Computed values

orthorhombic PdNiSi2 in Pmc21, (100) in-plane biaxial strain of +1%
functional: DFT-PBEsol
density of states within about 0.2 eV of the Fermi energy: 0.291 states/eV per atom
strain energy: 1.531 meV atom⁻¹
direction-averaged in-plane stress σip (positive for tension): 1.777 GPa

orthorhombic Ni3Cu3InSn in Pmm2
functional: AM05
density of states within about 0.2 eV of the Fermi energy: 0.799 states/eV per atom
max. atomic spin moment ms: 0.000 μ_B